C at the Σ3 (110) twist grain boundary in bcc W (one solute atom per 0.85 nm²) was studied in PBEsol (remark: the same calculation in r2SCAN missed its lab check), where its lowest segregation energy, referenced to an interstitial site in bulk W (negative values favour segregation) equals -1.57 eV.
Within ωB97X-D3(BJ), the gas-phase protonolysis VOCl₃ + HN(CH₃)₂ → VO(N(CH₃)₂)Cl₂ + HCl is found to have a singlet TS entropy relative to isolated reactants (T = 298 K, p = 1 bar) of -160.1 J/(mol K) and a ΔZPE‡ (singlet, relative to separated reactants) of -11.8 kJ mol⁻¹.